{"formula": "BaSi2O2N2", "sg": "P21/c", "xc": "DFT (r2SCAN)", "shear modulus [GPa]": 56, "Young's modulus [GPa]": 133}
{"formula": "Ba6Ge3B4N4", "sg": "Pm", "xc": "r²SCAN+rVV10", "shear modulus [GPa]": 27, "Young's modulus [GPa]": 67}
{"formula": "KSbO3-type silver bismuthate", "xc": "DFT (r2SCAN)", "shear modulus [GPa]": 18, "Young's modulus [GPa]": 50}
{"formula": "Sc2NiAs", "sg": "Pmc21", "xc": "DFT (r2SCAN)", "shear modulus [GPa]": 61, "Young's modulus [GPa]": 154}
{"formula": "Cu3ScTe3", "sg": "Imm2", "xc": "r²SCAN+rVV10", "shear modulus [GPa]": 28, "Young's modulus [GPa]": 71}
{"formula": "triclinic Na2Ni3O7", "sg": "P-1", "xc": "DFT (PBEsol)", "shear modulus [GPa]": 27, "Young's modulus [GPa]": 72}
{"formula": "rhombohedral Gd10Lu3Sc3O24", "sg": "R3", "xc": "DFT (r2SCAN)", "shear modulus [GPa]": 64, "Young's modulus [GPa]": 168}
{"formula": "orthorhombic Mg3W2O10", "sg": "Pbcn", "xc": "DFT (r2SCAN)", "shear modulus [GPa]": 56, "Young's modulus [GPa]": 148}
{"formula": "orthorhombic Sr5Y2O8", "sg": "Cmcm", "xc": "r²SCAN+rVV10", "shear modulus [GPa]": 51, "Young's modulus [GPa]": 131}
{"formula": "triclinic Cs8RaTi2O9", "sg": "P1", "xc": "DFT (r2SCAN)", "shear modulus [GPa]": 7, "Young's modulus [GPa]": 19}
{"formula": "Cu2NiSi", "sg": "I-4m2", "xc": "DFT (r2SCAN)", "shear modulus [GPa]": 51, "Young's modulus [GPa]": 141}
{"formula": "orthorhombic Ca3TeSe2", "sg": "Immm", "xc": "r²SCAN+rVV10", "shear modulus [GPa]": 33, "Young's modulus [GPa]": 81}